First-principles data

With HSE06 (relaxed in HSE06), we obtain for nitrogen substituting for oxygen in amorphous InGaZnO₄ generated with a cooling rate of 3 K/ps (first shell of the O site before the defect is introduced: Ga at 1.82 Å, Zn at 1.91 Å, In at 2.07 Å) (remark: a learned potential made the glass; not checked against measurements, and a related check on crystals missed; the RPA puts such levels lower in energy; one site in one model) a (-/+) defect level below the bottom of the conduction band of 0.64 eV.